Computed values

According to r²SCAN, tetragonal HoCoC (P42/mmc, #131) (external pressure of 2.5 GPa) has a volume of 14.8 Å³ per atom.